[PBEsol+D3(BJ)] LiSrBi (P4/nmm), (100) surface, 9.6 Å film (remark: doubtful: it includes the strain energy of another functional's geometry): surface formation energy = 1.03 J m⁻²
[r2SCAN meta-GGA] HfNb2Si2(100) slab (P4/mbm), 10.2-Å-thick slab: surface formation energy = 2.77 J m⁻²